r2SCAN run on quartz (SiO₂) [#154], substitutional carbon on the silicon site paired with an interstitial potassium atom, charge +1, atom: K with 8 O at 2.39 to 3.21 Å, 1 C at 2.95 Å and 3 Si at 3.02 to 3.05 Å, part of the defect finished: ground-state Bader charge of K = 0.84 e
r²SCAN with HSE06 band edges run on hexagonal La₂O₃, substitutional rhodium on the lanthanum site (remark: less sure for a partly filled d or f shell; r2SCAN misplaces the host's 4f levels; the host's gap may be too narrow) finished: (2-/4-) level relative to the valence band maximum = 4.13 eV, (2-/4-) level's depth below the conduction band minimum = 1.15 eV
B2GP-PLYP-D3(BJ)//ωB97X-D3(BJ) run on the gas-phase dissociative ionization e⁻ + ZnMe(Me-amd) → ZnMe⁺ + Me-amd + 2 e⁻, Me-amd: N,N'-dimethylacetamidinato (remark: not checked against measurements) finished: reaction threshold energy from thermochemistry at 0 K = 11.01 eV
r²SCAN+rVV10 run on monoclinic HfO₂ of space group P21/c doped with Nb at a 12.5% cation-site fraction and N at a 6.25% anion-site fraction, 0 GPa, Hf₂₈Nb₄O₆₀N₄ quasirandom supercell, single configuration (remark: not checked against measurements) finished: pseudocubic lattice parameter, shortest axis = 5.076 angstrom, intermediate pseudo-cubic cell parameter = 5.161 angstrom, maximum pseudocubic lattice parameter = 5.264 angstrom
HSE06 run on beta-Si₃N₄ [#176], nitrogen vacancy, 3-coordinate N site, mean N–Si bond length 1.73 Å, spin-only moments 0 μB (charge +1) and 1 μB (charge 0) (remark: such values missed their lab check) finished: Franck–Condon energy E_FC in final charge state +1, from the ground-state geometry of initial charge state 0 = 1.03 eV, Huang–Rhys factor in charge state +1, starting from the geometry of charge state 0 = 25, ħΩ (charge +1, +1/0 configuration coordinate) = 35 meV, Franck–Condon energy E_FC in final charge state 0, from the ground-state geometry of initial charge state +1 = 1.14 eV, Huang–Rhys factor in charge state 0, starting from the geometry of charge state +1 = 24, ħΩ (charge 0, +1/0 configuration coordinate) = 41 meV
ωB97X-D3(BJ) run on gaseous Si(NHSiMe3)⁺, singlet, cation of: (trimethylsilylamido)silicon finished: ZPVE = 3.479 eV
HSE06 run on inverse spinel Zn₂SnO₄ [#91], interstitial magnesium atom, each chemical potential set to the energy per atom of the pure element (remark: a lower state may be missing; the guest may have taken a host atom's site; not checked against measurements) finished: defect formation energy E^f for a mid-gap Fermi level = -3.00 eV, defect charge state q (E_F at midgap) = 2 e, formation energy at the VBM for charge state +2 = -6.33 eV
HSE06 run on 4H-SiC [#186], substitutional titanium on the silicon site, Wyckoff 2a site, 4-fold coordinated by C, mean neighbour distance 1.88 Å (remark: this method missed its lab check) finished: most positive stable charge = 0.00 e, minimum stable charge state = -1 e
r2SCAN run on ZrAu3 [Pmmn], with the a axis shorter than b (remark: not checked against measurements) finished: squared Drude plasma frequency (ħω_p)² along a = 16.6 eV², bb component of the squared intraband plasma frequency, (ħω_p,bb)² = 29.2 eV², ħ²ω_p² (Drude, E ∥ c) = 13.3 eV²
PBE0-D3(BJ)/SMD//B3LYP-D4 run on Si–O bond cleavage at SiF₂-O in the SiF₂O(SiH₂O) ring (a cluster model of strained SiO₂) by HF in aqueous solution, 3 added explicit waters, c(etchant) = 1 mol/L, along the associative path (remark: this method missed its lab check; rough, as its top isn't a saddle) finished: ΔG‡ at 25 °C (maximum rise in G from the reactants or any prior minimum) = 45.3 kJ/mol, log10 of the pseudo-first-order Eyring rate constant per bond in s⁻¹ at 25 °C and 1 mol/L etchant = 4.9
r²SCAN+rVV10 run on substrate-free HfO₂ film 8 cation layers thick, cut parallel to the (100) plane of the tetragonal P42/nmc crystal, orientation given for a 3.6 × 3.6 × 5.2 Å bulk cell, top and bottom each with 3 × (O exchanged for 2 F) per 37 Å² (remark: not checked against measurements; it may have no barrier to the lower form; only metastable) finished: mean bond length of F bound to 3 cations (inside the film) = 2.31 Å, mean Bader charge of F bound to 3 cations (inside the film) = -0.81 e
r²SCAN + T-matrix and Boltzmann transport run on GaN, substitutional manganese on the gallium site, defect conc. 1E20/cm3, q = -1, 5 unpaired e⁻, excl. free-carrier scattering (remark: this method missed its lab check on dopants that give free carriers; the defect's scattering is probably a little low; leaves out scattering by the defect's spin or reorientation) finished: mean phonon-defect scattering rate τ⁻¹ at 1 THz from the force-constant perturbation V_K alone = 0.042 ns⁻¹, mean phonon-defect scattering rate τ⁻¹ at 1.5 THz from the force-constant perturbation V_K alone = 0.21 ns⁻¹, mean phonon-defect scattering rate τ⁻¹ at 2 THz from the force-constant perturbation V_K alone = 0.72 ns⁻¹, mean phonon-defect scattering rate τ⁻¹ at 3 THz from the force-constant perturbation V_K alone = 5.8 ns⁻¹, mean phonon-defect scattering rate τ⁻¹ at 4 THz from the force-constant perturbation V_K alone = 58 ns⁻¹, mean phonon-defect scattering rate τ⁻¹ at 6 THz from the force-constant perturbation V_K alone = 38 ns⁻¹
r²SCAN-D4//ωB97X-D3(BJ) run on electron-induced dipolar dissociation of gaseous RuH₂(CO)₂ into H⁻ and RuH(CO)₂⁺ (remark: not checked against measurements) finished: reaction threshold energy from thermochemistry at 0 K = 9.72 eV
HSE06 on r²SCAN geometries run on ZnO (space group P63mc) with 2.08% Ge occupancy of the Zn sites (8.8×10²⁰ Ge atoms per cm³), non-SOC calculation, ordered array of neutral impurities, host at its undoped r2SCAN lattice constants (remark: this method missed its lab check) finished: rigid-band optical mass m*_opt along c of the undoped crystal at matched electron density = 0.482 m_0, m*_opt ⊥ c (undoped host, rigid bands, same n) = 0.501 m_0
ωB97M-V//ωB97X-D3(BJ) run on reaction CH₃CHF⁺(g) → C₂H₃F⁺(g) + H(g), parent molecule: 1-fluoroethyl radical (remark: not checked against measurements) finished: dissociation energy D_0 = 3.86 eV
HSE06 on r²SCAN+rVV10 geometries run on (La, Ta)-codoped t-HfO₂ (P42/nmc) with dopants on 6.25% and 6.25% of cation sites, respectively, 0 GPa, Hf₂₈La₂Ta₂O₆₄ quasirandom supercell, single configuration (remark: not checked against measurements; the tetragonal cell is distorted, and is tetragonal only on average) finished: calculated bandgap energy (counting any defect levels) = 5.46 eV
optB88-vdW//r²SCAN+rVV10 run on bare Mo(110), reaction MoCl5 → MoCl4* + Cl* at a full inhibitor layer of hexanethiol (bound by HexSH → C6H13* + S* + ½ H2; 2.6 per nm²), 1.54 nm² cell (remark: not checked against measurements; its electronic state is in doubt; other bonds change too; the inhibitors move aside, over an unknown barrier) finished: energy of the adsorbed products relative to the separated reactants = -2.80 eV
HSE06 run on c-In₂O₃, substitutional copper on the indium site, charge 0, spin 1, on the In site with 6 O at a mean 2.18 Å, about S6 symmetry, nucleus: In with 6 O at 2.18 to 2.19 Å, 5.07 Å from the atom with the most spin, mean of 6 alike (remark: the isotropic part lacks core polarization) finished: smallest-magnitude principal value of the ¹¹⁵In hyperfine tensor = -2.88 MHz, principal ¹¹⁵In hyperfine coupling constant of intermediate magnitude = -3.11 MHz, principal ¹¹⁵In hyperfine coupling constant of largest magnitude = -3.24 MHz
DD-PBE0 on HSE06 geometries run on rutile SnO2 [P42/mnm], N on O's site, charge +1, spin 1, about Cs symmetry, nucleus: N with 3 Sn at 2.14 to 2.43 Å, part of the defect and with the most spin (remark: this charge is never the stable one) finished: isotropic hyperfine parameter A_iso of ¹⁴N = 17.6 MHz, ¹⁴N anisotropic hyperfine constant b (A∥ = a + 2b) = -20.0 MHz, e²Qq/h (¹⁴N) = -5.19 MHz, ∫(ρ↑ − ρ↓) dV over the atom's Voronoi cell = 1.668 electrons
RPBE//rev-vdW-DF2 run on CoH(PF₃)₄ adsorbate on the Co/Si-terminated CoSi(100) slab with a pre-existing Si adlayer of 12.8 atoms nm⁻², A = 1.56 nm² (remark: the same calculation in rev-vdW-DF2 missed its lab check on clean surfaces) finished: surface binding energy of the adsorbate, E_b (negative if bound) = 0.28 eV, weakening of adsorption relative to the clean surface (positive if weaker) = -0.31 eV
PBEsol on HSE06 geometries run on Al₂O₃/SiO₂ bilayer on (001) silicon, model's 3 O atoms bonded to two Al in the amorphous Al2O3 in a stack (remark: atoms' shifts narrowly missed their lab check; one small model of the interface; includes this model's interface dipole) finished: mean initial-state O 1s chemical shift referenced to the average binding energy in the interior of the amorphous SiO₂ on the upper channel surface = -0.80 eV, minimum initial-state O 1s core-level shift relative to the mean binding energy inside the amorphous SiO₂ on the top surface of the channel = -1.38 eV, maximum O 1s BE shift without core-hole relaxation, w.r.t. the mean inside the a-SiO₂ on the channel's top side = -0.43 eV
r²SCAN+rVV10 run on (Ga, Ta)-codoped t-ZrO₂ (P42/nmc) with dopants on 6.25% and 6.25% of cation sites, respectively, 0 GPa, Zr₂₈Ga₂Ta₂O₆₄ quasirandom supercell, single configuration (remark: not checked against measurements) finished: pseudocubic lattice parameter, shortest axis = 5.060 angstrom, intermediate pseudo-cubic cell parameter = 5.066 angstrom, maximum pseudocubic lattice parameter = 5.230 angstrom
B2GP-PLYP-D3(BJ)//ωB97X-D3(BJ) run on gas-phase ion-pair formation e⁻ + SiH3(dmae) → SiH2(dmae)⁺ + H⁻ + e⁻, dmae: 2-dimethylaminoethoxo (remark: not checked against measurements) finished: reaction threshold energy from thermochemistry at 0 K = 7.58 eV
RPBE//rev-vdW-DF2 run on HCOO/Rh(111), A = 1.01 nm² finished: average formation energy per adsorbate at a coverage of 1.0 nm⁻², relative to gas-phase H₂O, CH₄ and H₂ = 2.00 eV, average formation energy per adsorbate at a coverage of 3.0 nm⁻², relative to gas-phase H₂O, CH₄ and H₂ = 2.06 eV, average formation energy per adsorbate at a coverage of 5.0 nm⁻², relative to gas-phase H₂O, CH₄ and H₂ = 2.14 eV, average formation energy per adsorbate at a coverage of 6.0 nm⁻², relative to gas-phase H₂O, CH₄ and H₂ = 2.20 eV, average formation energy per adsorbate at a coverage of 7.0 nm⁻², relative to gas-phase H₂O, CH₄ and H₂ = 2.24 eV, average formation energy per adsorbate at a coverage of 7.9 nm⁻², relative to gas-phase H₂O, CH₄ and H₂ = 2.37 eV